First-principles data

crystal  space group  case  theory  remark  result
cubic Mo  Im-3m  substrate-free layer, 0.63 nm thick, parallel to the (100) plane, 4 atomic planes, ordered array of 10.1 H adatoms per nm² on the upper surface, at 300 K, current flow in the [001] direction  r²SCAN  not checked against measurements; for the clean film: magnetic here, unlike the bulk, perhaps spuriously; for the clean film: functionals differ widely on its moments  ratio to the clean film's ballistic conductance (along the same crystal direction) 0.898
reaction Al(CH3)(Cp)* → Al(CH3)* + (Cp)* on Al-terminated Al3Ta(110)  -  -  RPBE//rev-vdW-DF2  the saddle has no imaginary mode on a rigid slab  activation barrier from the adsorbed reactant 0.20 eV
gas-phase ligand exchange RhCp(CO)2 + AlH3 → RhH(CO)2 + AlH2Cp  -  -  transition-state theory with Eckart tunneling on PW6B95-D3(BJ)//ωB97X-D3(BJ)  not checked against measurements; in ωB97M-V at 300 °C it's limited by the products' separation, so only an upper bound; part of the path wasn't followed, so the barrier may be higher; overstated, as the saddle lies below the reactants  log10 of the rate constant in cm³ molecule⁻¹ s⁻¹ (100 °C, high-pressure limit) -18.7; log10 of the rate constant in cm³ molecule⁻¹ s⁻¹ (200 °C, high-pressure limit) -16.2; log10 of the rate constant in cm³ molecule⁻¹ s⁻¹ (300 °C, high-pressure limit) -14.8; log10 of the rate constant in cm³ molecule⁻¹ s⁻¹ (400 °C, high-pressure limit) -14.4
amorphous In-Ga-Zn oxide (In:Ga:Zn = 2:1:1)  -  O atom (bonded to 1 In, 2 Ga and 1 Zn; 3.73 Å from the defect) at interstitial H (charge +1; as a hydroxyl; nearest metals Zn at 2.2 Å, Ga at 2.4 Å, Zn at 2.4 Å, In at 2.6 Å and In at 2.8 Å)  HSE06 on r²SCAN geometries  such values missed their lab check; a learned potential made the glass  quadrupole coupling C_Q of ¹⁷O 3.91 MHz